r²SCAN, with a whole hole predicts that intermetallic NbV$_{3}$Cr$_{4}$Al$_{4}$ (#164) (element: Al, hole: whole) (remark: may be 1 to 2 eV off in a magnet with no gap) has a first inflection point of the Al K-edge with a full core hole of 1559.0 eV, a position of the lowest-energy peak in the aluminum K-edge X-ray absorption spectrum calculated with a full 1s core hole of 1565.0 eV and an energy of the strongest Al K-edge peak (full core hole) of 1565.0 eV.